Computed values

formula & space group & case & theory & remark & result \\
\hline
Sc6ZnGeN8 & P-42m & C substituting for N (next to 1 Ge and 3 Sc), 1 in 16 & SOGGA & - & total magnetization of the cell 0.998 μB; largest atomic spin magnetic moment 0.328 μB \\
In6PAs5 & R3, rhombohedral & neutral antisite arsenic on the indium sublattice (As_In) (site 4 of 4), 48-atom cell & HLE17 & - & total magnetization of the cell 0.015 μB; largest atomic spin magnetic moment 0.002 μB \\
FeBaO6I & P312, trigonal & neutral barium self-interstitial (Ba_i), 27-atom cell & DFT-r2SCAN & not the ground state & total magnetization of the cell 13 μB; largest atomic spin magnetic moment 3.901 μB \\
SnLiBr3 & - & neutral vacant lithium site (Va_Li) in a sheet, 20-atom cell & TASK & - & total magnetization of the cell 1 μB; largest atomic spin magnetic moment 0.239 μB \\
Tl3FrI4 & Cmmm, orthorhombic & zinc on the thallium site (Zn_Tl) (site 1 of 2), 1 in 12 & BEEF-vdW & - & total magnetization of the cell 1.001 μB; largest atomic spin magnetic moment 0.356 μB \\
α-gallium oxide & R-3c, rhombohedral & niobium on the gallium site (Nb_Ga), 1 in 16 & DFT-r2SCAN & - & total magnetization of the cell 1.926 μB \\
M′-type samarium tantalate & - & titanium on the tantalum site (Ti_Ta), 1 in 4 & DFT-PBEsol & - & total magnetization of the cell 19 μB; largest atomic spin magnetic moment 4.858 μB \\
SrCaMo2O8 & I-4m2 & neutral Mo vacancy (site 2 of 2), 36-atom cell & DFT-r2SCAN & - & total magnetization of the cell 6 μB; largest atomic spin magnetic moment 1.415 μB \\
chalcopyrite silver gallium telluride & - & titanium on the silver site (Ti_Ag), 1 in 8 & DFT-HSE06 & doubtful & total magnetization of the cell 0.247 μB; largest atomic spin magnetic moment 0.022 μB \\
CuPS3 & P42/mnm & Pt substituting for Cu, 12.5% Pt & DFT-r2SCAN & - & total magnetization of the cell 1 μB; largest atomic spin magnetic moment 0.341 μB \\
Mn2MgO8 & - & tungsten on the manganese site (W_Mn) in a sheet, 1 in 6 & DFT-r2SCAN & - & total magnetization of the cell 1 μB \\
KRb2TeH & P4/mmm, tetragonal & arsenic on the tellurium site (As_Te), 1 in 8 & DFT-r2SCAN & - & total magnetization of the cell 1 μB; largest atomic spin magnetic moment 0.788 μB \\
SnHf3O8 & C2/m, monoclinic & neutral vacant hafnium site (Va_Hf) (site 1 of 2), 36-atom cell & HLE16 & - & total magnetization of the cell 4.001 μB; largest atomic spin magnetic moment 0.857 μB \\
beryllium hydride & I-42d, tetragonal & neutral vacant hydrogen site (Va_H), 48-atom cell & DFT-r2SCAN & - & total magnetization of the cell 1 μB; largest atomic spin magnetic moment 0.057 μB \\
AgCNS & Pnnm, orthorhombic & selenium on the nitrogen site (Se_N), 1 in 8 & DFT-PBEsol & - & total magnetization of the cell 1 μB; largest atomic spin magnetic moment 0.318 μB \\
ScY3O6 & R-3, rhombohedral & potassium on the scandium site (K_Sc) (site 1 of 2), 1 in 4 & r2SCAN+D3(BJ) & - & total magnetization of the cell 2 μB; largest atomic spin magnetic moment 0.228 μB \\
In2CuCo & P6/mmm, hexagonal & cadmium on the indium site (Cd_In) (next to 6 Cu), 1 in 18 & DFT-r2SCAN & doubtful & total magnetization of the cell 13.28 μB \\
YGaO3 & C2/c & Cl substituting for O (site 1 of 3), 1 in 24 & DFT-r2SCAN & - & total magnetization of the cell 1 μB; largest atomic spin magnetic moment 0.070 μB \\
potassium manganese chloride & I4/mcm, tetragonal & neutral vacant manganese site (Va_Mn), 30-atom cell & DFT (LDA) & - & total magnetization of the cell 3 μB; largest atomic spin magnetic moment 4.224 μB \\
Al2Te2ClBr & Cm, monoclinic & neutral vacant chlorine site (Va_Cl), 36-atom cell & GAM & - & total magnetization of the cell 0.998 μB; largest atomic spin magnetic moment 0.207 μB \\
Sn2Pb4SeTe5 & P3m1, trigonal & indium on the tin site (In_Sn) (next to 3 Se and 3 Te), 1 in 6 & DFT-HSE06 & doubtful & total magnetization of the cell 1 μB \\
VZr2Hf2N5 & R-3m, rhombohedral & oxygen on the nitrogen site (O_N) (next to 3 Hf and 3 Zr), 1 in 20 & DFT-PBEsol & - & total magnetization of the cell 0.056 μB; largest atomic spin magnetic moment 1.011 μB \\
AlMnY3S7 & P63, hexagonal & - & DFT-r2SCAN & - & total magnetization of the cell 10 μB; largest atomic spin magnetic moment 4.355 μB \\
Be3Cd12As2Se13 & I-4 & far pair & DFT (LDA) & - & total magnetization of the cell 0.001 μB; largest atomic spin magnetic moment 0.000 μB \\